monoclinic VInMgO4 (C2/m, monoclinic) | r2SCAN+U | ΔEf: -2.4 eV/atom
tetragonal Ga2Rh4NiY (P4/mmm, tetragonal) | r2SCAN | Y 4d PDOS at EF (states/eV/Y atom): 0.12 | Ni 3d PDOS at EF (states/eV/Ni atom): 0.39 | Rh 4d PDOS at EF (states/eV/Rh atom): 0.27 | Ga 4s PDOS at EF (states/eV/Ga atom): 0.008 | Ga 4p PDOS at EF (states/eV/Ga atom): 0.12
tetragonal NiCoBaAs2 (I-4m2, tetragonal) | r2SCAN + spin-orbit coupling | anisotropy constant K: 0.12 MJ/m³ | magneto-crystalline anisotropy energy E_MCA: 0.077 meV per magnetic atom
Y4C7 (P21/c) | r2SCAN | modulus of elasticity in shear: 68.0 GPa | Young's modulus of elasticity: 172 GPa | Poisson ratio (ν): 0.26 | ρ_calc: 4.58 g/cm3 | B: 120 GPa | universal anisotropy index A^U: 0.30
tetragonal BiLaBa2O6 (I4/m, tetragonal) | r2SCAN | pressure derivative of the band gap: 34.4 meV/GPa | calculated slope of Eg versus the natural logarithm of volume: -3.89 eV | calculated dE_g^dir/d ln V: -6.84 eV | B: 113 GPa
rhombohedral NbSe2 (R-3m, rhombohedral) | r2SCAN+rVV10 | ε2^inter(0.5 eV): 16 | ε2^inter(0.75 eV): 14 | ε2^inter(1 eV): 17 | ε2^inter(1.25 eV): 13 | ε2^inter(1.5 eV): 7.2 | ε2^inter(2 eV): 3.7
tetragonal TcGdSi (P4/nmm, tetragonal) | r2SCAN | net magnetization: 0.0 Bohr magnetons per atom
tetragonal Ga4Ir4Ni5 (I4/m, tetragonal) | r2SCAN | EFG tensor eigenvalue Vzz for Ga: -4.80 ×10²¹ V/m² | quadrupole asymmetry parameter for gallium: 0.69 | magnitude of CQ(Ga): 19.9 MHz | highest Ga NQR frequency: 10.7 MHz
tetragonal GaPdSb (P42/mmc, tetragonal) | r2SCAN | EFG tensor eigenvalue Vzz for Pd: 1.14 ×10²¹ V/m² | quadrupole asymmetry parameter for palladium: 0.23 | magnitude of CQ(Pd): 18.2 MHz | highest Pd NQR frequency: 5.41 MHz | EFG tensor eigenvalue Vzz for Ga: -2.41 ×10²¹ V/m² | quadrupole asymmetry parameter for gallium: 0.00
monoclinic Zr3Ba2O8 (C2/m, monoclinic) | r2SCAN | electron effective mass at 10° from the c axis: 1.0 m₀ | electron effective mass along b: 1.9 m₀ | effective mass of conduction electrons along a direction inclined 10° to the reciprocal lattice vector a*: 2.8 m₀
ThCr2Si2-type Co2PuSi2 | r2SCAN | ΔEf: -0.6 eV/atom
cubic perovskite HfPbO3 | r2SCAN shifted to the HSE06 gap + spin-orbit coupling | RI (long-wavelength limit): 2.44 | optical dielectric constant: 5.96 | RI at 589 nm: 2.57 | reciprocal dispersive power: 14 | direct absorption edge (α = 1 μm⁻¹): 3.10 eV | calculated absorption edge offset above Eg: 0.00 eV
rhombohedral NiMgO3 (R-3, rhombohedral) | r2SCAN+U | magnitude of CQ(Ni): 1.43 MHz | highest Ni NQR frequency: 0.716 MHz | EFG tensor eigenvalue Vzz for O: -12.4 ×10²¹ V/m² | quadrupole asymmetry parameter for oxygen: 0.39 | magnitude of CQ(O): 7.66 MHz | highest O NQR frequency: 2.24 MHz
orthorhombic Mn2YSr3O8 (Amm2, orthorhombic) | r2SCAN+U | net magnetization: 0.5 Bohr magnetons per atom
La2NiPt6B (R-3m) | r2SCAN | incompressibility: 156 GPa
rhombohedral Cu4EuAs2 (R-3m, rhombohedral) | r2SCAN | N(EF): 0.33 per eV per atom